{"formula": "C18H10F2N2O", "sg": "P-1", "xc": "r²SCAN+rVV10", "field gradient Vzz (O) [×10²¹ V/m²]": 13.9, "field gradient's asymmetry (O)": 0.33, "quadrupole coupling size (O) [MHz]": 8.63, "highest NQR line (O) [MHz]": 2.54}
{"formula": "Ba2Au4Ge3Sb", "sg": "P-4m2", "xc": "r²SCAN", "field gradient Vzz (Ba) [×10²¹ V/m²]": 2.42, "field gradient's asymmetry (Ba)": 0.34, "quadrupole coupling size (Ba) [MHz]": 13.8, "highest NQR line (Ba) [MHz]": 7.03, "field gradient Vzz (Sb) [×10²¹ V/m²]": -14.4, "field gradient's asymmetry (Sb)": 0.00}
{"formula": "CeAsS", "sg": "Pnma", "xc": "r²SCAN", "field gradient Vzz (As) [×10²¹ V/m²]": -30.4, "field gradient's asymmetry (As)": 0.29, "quadrupole coupling size (As) [MHz]": 229, "highest NQR line (As) [MHz]": 116, "field gradient Vzz (S) [×10²¹ V/m²]": -1.60, "field gradient's asymmetry (S)": 0.35}
{"formula": "CaMg2Ga2", "sg": "I4/mmm", "xc": "r²SCAN", "field gradient Vzz (Ca) [×10²¹ V/m²]": 1.11, "field gradient's asymmetry (Ca)": 0.00, "quadrupole coupling size (Ca) [MHz]": 1.09, "highest NQR line (Ca) [MHz]": 0.235, "field gradient Vzz (Mg) [×10²¹ V/m²]": -0.62, "field gradient's asymmetry (Mg)": 0.00}